{"compound": "clean (2×2)-reconstructed InP(111)A surface", "system": "reaction Si2H6(g) → SiH3* + SiH3* (dissociative adsorption; SiH3 goes to the In atom and SiH3 to the P atom) at two bonded surface atoms (bare In and bare P), 1.80 nm² supercell", "method": "r²SCAN+rVV10", "Si-In bond length of the newly formed bond in the product [Å]": 2.59, "Si-P bond length of the newly formed bond in the product [Å]": 2.25}